Calculated properties

Calculations on ZnIn2SeS3 (Cm) with PBEsol yield a computed band gap of 1.20 eV.